{"compound": "α-cristobalite SiO2(101) with 4.9 single silanols per nm², after replacing 0.6 OH per nm² by F", "system": "1.63 nm² cell", "method": "r²SCAN+rVV10", "remark": "from a provisional projection", "⟨ICOHP⟩ of intact Si–O back bonds, before modification, surface Si sites taking up 1 added F [eV]": -9.00, "mean ICOHP of the intact Si–O back bonds after modification, for surface Si bonded to 1 added F [eV]": -9.18}
{"compound": "Ge vacancy near the pseudomorphic Si0.5Ge0.5/Si(001) interface", "system": "7.8 Å into the Si0.5Ge0.5 from interface 1, at a site bonded to 2 Ge + 2 Si", "method": "HSE", "remark": "one site in one model; a nearby site is lower; a lower state of another sort isn't counted; this method missed its lab check", "energy of the 0/-1 transition level relative to the valence-band edge of Si0.5Ge0.5 [eV]": 0.34, "conduction band minimum of Si0.5Ge0.5 minus the (0/-1) charge transition level [eV]": 0.39, "0/-1 CTL with respect to the VBM of Si [eV]": 0.85, "separation of the Si conduction-band bottom from the 0/-1 charge-state transition level, E_CBM − ε [eV]": 0.27, "energy of the -1/-2 transition level relative to the valence-band edge of Si0.5Ge0.5 [eV]": 0.47, "conduction band minimum of Si0.5Ge0.5 minus the (-1/-2) charge transition level [eV]": 0.27}
{"compound": "the third intermediate in the aqueous cleavage of the Si-O bond of Si(OSi(OH)3)F2-OSi(OH)3 (a cluster model of SiO2) by F⁻", "system": "3 further explicit waters, etchant at 1 mol/L, associative path; at this point: adduct", "method": "ωB97M-V/SMD//B3LYP-D4", "WBI of the Si–O bond to the leaving group": 0.47, "charge of the central Si in Knizia's intrinsic atomic orbital scheme [e]": 1.92, "IAO atomic charge on the departing O atom [e]": -0.98}
{"compound": "amorphous HfO2 surface bearing 6.7 OH groups per nm²", "system": "reaction HfCl4 → HfCl3* + Cl* at a full inhibitor layer of iodoethane (bound by EtI → C2H5* + I*; 1.7 per nm²), less one molecule per cell,, 1.19 nm² cell", "method": "ωB97M-V//r²SCAN+rVV10", "remark": "not checked against measurements; one patch of a glass that a learned potential made", "ΔE_TS (vs. separated reactants) [eV]": -1.30, "activation energy E_a referenced to the adsorbed state [eV]": 1.37, "change in transition-state energy due to the inhibitor (inhibited − uninhibited, most favorable site on each) [eV]": 1.25, "ΔE_r for forming the adsorbed products from the non-interacting reactants [eV]": -1.41}
{"compound": "otherwise hydrogen-terminated Si(110) surface", "system": "band of the symmetric As-H stretch of AsH2 bonded to Si (mixed with the Si-H stretch of SiH bonded to three Si; one mode per cell) at the reacting site after the step AsH3(g) → AsH2* + H* (at two bonded surface atoms (bare Si and bare Si)), 1.3 nm² cell", "method": "rev-vdW-DF2", "remark": "the product may have lower forms", "average length of the bonds undergoing the stretching vibration [angstrom]": 1.535}
{"compound": "gaseous GeHI2⁺", "system": "singlet, cation of: diiodogermyl radical", "method": "ωB97X-D3(BJ)", "harmonic frequency ω_1 (of 6 modes, lowest first) [cm-1]": 79, "harmonic frequency ω_2 (of 6 modes, lowest first) [cm-1]": 270, "harmonic frequency ω_3 (of 6 modes, lowest first) [cm-1]": 358, "harmonic frequency ω_4 (of 6 modes, lowest first) [cm-1]": 424, "harmonic frequency ω_5 (of 6 modes, lowest first) [cm-1]": 690, "harmonic frequency ω_6 (of 6 modes, lowest first) [cm-1]": 2238}
{"compound": "the Si-terminated fluorite CoSi2(111) / 4 atomic planes of bcc Ta(110) / Si-terminated fluorite CoSi2(111) junction", "system": "listed from the bottom up, matched at 5:8:5 surface cells, strained by up to 1%, each crystal's close-packed rows turned from the last one's by 25° then 25°, the two leads aligned", "method": "r²SCAN", "remark": "an idealized interface", "interlayer spacing (between the lower CoSi2 and the Ta) [Å]": 2.08, "minimum Si–Ta separation between the underlying CoSi2 and the Ta film [angstrom]": 2.45, "minimum Co–Ta separation between the underlying CoSi2 and the Ta film [angstrom]": 2.79}
{"compound": "amorphous oxide with a metal composition of In:Ga:Zn = 1:1:2", "system": "Zn atom (neighbours O at 1.97, 1.98 and 2.01 Å; nearest metal Zn at 2.74 Å; 1.86 Å from the defect) with the most spin in its sphere at an O vacancy (charge +1; the missing O was bonded to 1 In, 1 Ga and 2 Zn; nearest metals Zn at 1.9 Å, Zn at 1.9 Å, In at 2.2 Å, Ga at 2.9 Å and Ga at 3.6 Å)", "method": "LAK on r²SCAN geometries", "remark": "not checked against measurements; a learned potential made the glass; it may ionize in a larger cell; the isotropic part lacks core polarization; this form is never the stable one in HSE06", "zinc-67 isotropic hyperfine constant [MHz]": 243, "principal ⁶⁷Zn hyperfine coupling constant of smallest magnitude [MHz]": 232, "intermediate-magnitude principal value of the ⁶⁷Zn hyperfine tensor [MHz]": 236, "⁶⁷Zn HFC tensor principal value of greatest magnitude [MHz]": 262}